Simulation summary

ZrTi3N (Cmcm); DFT-r2SCAN; shear modulus: 64 GPa; Young's modulus: 164 GPa
orthorhombic ordered Mg0.5Cd0.5Se0.5S0.5 (Pna2_1, no. 33); DFT-r2SCAN; shear modulus: 17 GPa; Young's modulus: 47 GPa
orthorhombic LaFe2Al8 (Pbam, no. 55); DFT-r2SCAN; shear modulus: 76 GPa; Young's modulus: 181 GPa
triclinic scandium monosilicate (P-1, no. 2); DFT-r2SCAN; shear modulus: 79 GPa; Young's modulus: 200 GPa
tetragonal FeRu8 (I4/mmm, no. 139); DFT-r2SCAN; shear modulus: 167 GPa; Young's modulus: 421 GPa
tetragonal La2Mn3FeSi4 (P-4m2, no. 115); DFT-r2SCAN; shear modulus: 73 GPa; Young's modulus: 174 GPa
tetragonal PrZnSbO (P4/nmm, no. 129); DFT-r2SCAN; shear modulus: 28 GPa; Young's modulus: 73 GPa
orthorhombic silicon(IV) selenide; r2SCAN+rVV10; shear modulus: 7 GPa; Young's modulus: 18 GPa
monoclinic CaFe3Si4O12 (P2_1, no. 4); r2SCAN+U; shear modulus: 54 GPa; Young's modulus: 139 GPa
alpha-gallium germanium telluride; r2SCAN+D4; shear modulus: 21 GPa; Young's modulus: 52 GPa
tetragonal RbCu4Se3 (P4/mmm, no. 123); DFT-PBEsol; shear modulus: 17 GPa; Young's modulus: 46 GPa
tetragonal Ag2ZnSiTe4 (I-42m, no. 121); r2SCAN+rVV10; shear modulus: 16 GPa; Young's modulus: 43 GPa